First-principles data

DFT (r2SCAN) gives ZrSi₂O₆ [C222] a volume of 17.0 Å³/atom.
DFT (PBE) predicts that RuIrCu₂Al₅ [Pmm2] has a density of states within about 0.2 eV of the Fermi level of 0.657 states/eV per atom, a spin polarisation near the Fermi level of -21.42 % and a largest spin moment on one atom of 0.567 μB.